Simulation summary

1. polar o-ZrO2 with 3.12% of the cations replaced by Be and 1.56% of the O sites left vacant as compensation, film orientation (111), biaxial strain -2%, alloy model: one Zr31BeO63 SQS, domain state: single, tensor axes: 1 = long axis, 3 = P direction from the fluorite reference: r2SCAN (remark: not checked against measurements) piezoelectric constant d33,f of a clamped film (along its normal) -3.71 pm/V
2. polar o-Hf0.5Zr0.5O2 with 3.12% of the cations replaced by Ba and 1.56% of the O sites left vacant as compensation, film orientation (001), biaxial strain +1%, alloy model: one Zr16Hf15BaO63 SQS, domain state: single, tensor axes: 1 = long axis, 3 = P direction from the fluorite reference: r2SCAN (remark: not checked against measurements) piezoelectric constant d33,f of a clamped film (along its normal) -4.86 pm/V
3. wurtzite AlN co-doped with Zn (8.33% of cation sites) and Ti (8.33% of cation sites), (0001)-oriented film at +3% biaxial strain, single Al40Zn4Ti4N48 special quasirandom structure, monodomain: PBEsol (remark: the same calculation in r2SCAN+rVV10 missed its lab check) piezoelectric constant d33,f of a clamped film (along its normal) 12.67 pm/V
4. wurtzite AlN co-doped with Mg (8.33% of cation sites) and Si (8.33% of cation sites), (0001)-oriented film at -3% biaxial strain, single Al40Mg4Si4N48 special quasirandom structure, monodomain: r2SCAN+rVV10 (remark: this method missed its lab check) piezoelectric constant d33,f of a clamped film (along its normal) 2.19 pm/V
5. noncentrosymmetric orthorhombic Pca2₁ polymorph of Hf0.5Zr0.5O2, film orientation (101), biaxial strain +2%, alloy model: one Hf16Zr16O64 SQS, domain state: single, tensor axes: 1 = long axis, 3 = P direction from the fluorite reference: r2SCAN (remark: not checked against measurements) piezoelectric constant d33,f of a clamped film (along its normal) -2.97 pm/V
6. magnesium-doped wurtzite ZnO (33.3% of cation sites), (0001)-oriented film at +2% biaxial strain, single Zn32Mg16O48 special quasirandom structure, monodomain: r2SCAN (remark: the same calculation in r2SCAN+rVV10 missed its lab check) piezoelectric constant d33,f of a clamped film (along its normal) 12.03 pm/V
7. polar orthorhombic (Pca21) HfO2 with uncompensated vacancies on 3.12% of the O sites, (111) film at 0% biaxial strain, Hf32O62 cell, single domain, axis 1 the long one and 3 along the polarization as counted from fluorite: LDA (remark: not checked against measurements) piezoelectric constant d33,f of a clamped film (along its normal) -1.45 pm/V
8. polar orthorhombic Hf0.5Zr0.5O2 (space group 29) with a cation-site Si fraction of 6.25%, cell and ions relaxed to zero stress, single Hf15Zr15Si2O64 SQS cell, single-domain state, 1 along the long axis, 3 along P measured from the fluorite phase: PBEsol (remark: not checked against measurements) piezoelectric constant d33,f of a clamped film (along c) -4.88 pm/V
9. polar orthorhombic (Pca21) ZrO2 with Ti on 6.25% of the cation sites, (001) film at -3% biaxial strain, one quasi-random Zr30Ti2O64 cell, single domain, axis 1 the long one and 3 along the polarization as counted from fluorite: LDA (remark: not checked against measurements; functionals disagree widely) piezoelectric constant d33,f of a clamped film (along its normal) -1.82 pm/V
10. wurtzite Al0.75Sc0.25N with Y on 8.33% of the cation sites, (0001) film at -1% biaxial strain, one quasi-random Al32Sc12Y4N48 cell, single domain: PBEsol (remark: the same calculation in r2SCAN+rVV10 missed its lab check) piezoelectric constant d33,f of a clamped film (along its normal) 10.19 pm/V
11. polar o-HfO2 with 6.25% of the cations replaced by Gd and 1.56% of the O sites left vacant as compensation, film orientation (001), biaxial strain -3%, alloy model: one Hf30Gd2O63 SQS, domain state: single, tensor axes: 1 = long axis, 3 = P direction from the fluorite reference: r2SCAN+rVV10 (remark: not checked against measurements; functionals disagree widely) piezoelectric constant d33,f of a clamped film (along its normal) -1.72 pm/V
12. wurtzite GaN with Mg on 16.7% of the cation sites and Zr on 16.7% of the cation sites, (0001) film at -2% biaxial strain, one quasi-random Ga32Mg8Zr8N48 cell, single domain: r2SCAN (remark: the same calculation in r2SCAN+rVV10 missed its lab check) piezoelectric constant d33,f of a clamped film (along its normal) 3.97 pm/V
13. polar orthorhombic (Pca21) HfO2 with Al on 6.25% of the cation sites and compensating vacancies on 1.56% of the O sites, (111) film at +2% biaxial strain, one quasi-random Hf30Al2O63 cell, single domain, axis 1 the long one and 3 along the polarization as counted from fluorite: r2SCAN+rVV10 (remark: not checked against measurements) piezoelectric constant d33,f of a clamped film (along its normal) 1.45 pm/V
14. Pca2₁ ZrO2 with La on 6.25% and Nb on 6.25% of the cation sites, film orientation (001), biaxial strain +2%, alloy model: one Zr28La2Nb2O64 SQS, domain state: single, tensor axes: 1 = long axis, 3 = P direction from the fluorite reference: PBEsol (remark: not checked against measurements) piezoelectric constant d33,f of a clamped film (along its normal) -7.98 pm/V
15. polar orthorhombic (Pca21) ZrO2 with Sr on 3.12% of the cation sites and compensating vacancies on 1.56% of the O sites, (111) film at +1% biaxial strain, one quasi-random Zr31SrO63 cell, single domain, axis 1 the long one and 3 along the polarization as counted from fluorite: r2SCAN (remark: not checked against measurements) piezoelectric constant d33,f of a clamped film (along its normal) -2.34 pm/V
16. polar orthorhombic (Pca21) Hf0.5Zr0.5O2 with Ce on 6.25% of the cation sites, (001) film at 0% biaxial strain, one quasi-random Hf15Zr15Ce2O64 cell, single domain, axis 1 the long one and 3 along the polarization as counted from fluorite: LDA (remark: not checked against measurements) piezoelectric constant d33,f of a clamped film (along its normal) -4.51 pm/V